{"formula": "Mn diffusion in the Σ9 symmetric tilt grain boundary of fcc Cu with (114) boundary plane and [1-10] tilt axis", "xc": "PBEsol", "remark": "the same calculation in r2SCAN missed its lab check", "energy of the substitutional Mn above the most stable state of Mn there [eV]": 0.00, "energy of the pair of substitutional Mn and a vacancy on Cu sites above the most stable state of Mn there [eV]": 0.96, "energy of the Mn interstitial or interstitialcy above the most stable state of Mn there [eV]": 1.84}